Simulation summary

a shorted capacitor of tetragonal (P4mm) BaTiO3 (001) between Ni-ended NiAl(001) electrodes, 16 cation planes thick, ending in TiO2 below and BaO above, CsCl-type NiAl strained to fit the film, abrupt single-domain model, polarized toward the top interface, at the interface that the polarization points toward by r²SCAN+rVV10 (remark: not checked against measurements) => density of atomic contacts across the interface between film-side Ba and electrode-side Ni 31.8 per nm², closest Ba(film)···Ni(electrode) contact 2.89 Å, average Ba(film)–Ni(electrode) contact distance 3.72 Å